* cubic Ti2MoCu [Fm-3m]: TM density of states within about 0.2 eV of the Fermi level 0.814 states/eV per atom, mean Fermi velocity 3.390 10⁵ m/s
* tetragonal KAgC2 (110) [P4/mmm], 12.0 Å slab: HSE06 computed band gap 3.5 eV
* orthorhombic CaAuInGa (010) [Cmc2_1], 5.3 Å slab: r²SCAN surface energy 0.8 J/m2
* tetragonal VCo2Ga3 [P4/mmm], Si-for-Ga substitution (13-fold site), 1 out of 12: r²SCAN density of states within about 0.4 eV of the Fermi level 0.525 states/eV per atom, spin polarisation near the Fermi level 6.94 %, net spin moment of the cell 4.032 μB, largest spin moment on one atom 0.691 μB
* monoclinic SrCuZn3 [C2/c], K-for-Sr substitution, 1 out of 6: MACE-MPA-0 (machine-learned potential) substitution energy 1.4 eV
* CrFeSb4 [P2/m]: PBEsol+SOC net moment 0.6 μB/atom
* trigonal Cd2HgZn3S6 [P3m1], Cu-for-Zn substitution (site 1 of 3), 1 out of 12: HSE06 (remark: doubtful) net spin moment of the cell 0.000 μB, largest spin moment on one atom 0.036 μB
* orthorhombic Hf3Sc3Rh4In6 [Amm2]: vdW-DF-C09 (remark: doubtful: it includes the strain energy of another functional's geometry) energy of formation -0.6 eV/atom